| crystal | space group | system | method | cell volume per atom [Å³ per atom] |
|---|---|---|---|---|
| Ga2Al2AsP3 | Fmm2 | +1% uniaxial strain along [010] | SevenNet-l3i5 (machine-learned potential) | 21.5 |